Computed values

- manganese mononitride (MnN) [Fm-3m], point defect Cl_N, 1 in 16: hybrid DFT (HSE06) (remark: not the ground state) DOS within ~0.4 eV of E_F 0.249 states/eV per atom, DOS spin polarization near E_F 45.23 %, total magnetic moment per cell 60.71 μB, largest atomic spin magnetic moment 3.597 μB
- La2NTe [Cccm], neutral point defect v_N, 32-atom cell: hybrid DFT (HSE06) DOS within ~0.4 eV of E_F 0.474 states/eV per atom